Calculated properties

Within HSE06, In2AlGaAs2Sb2 (#6) (remark: doubtful: it includes the strain energy of another functional's geometry) is found to have an InGaAsSb–InAlAsSb mixing energy (R3m endmembers as reference) of 0.416 meV atom⁻¹.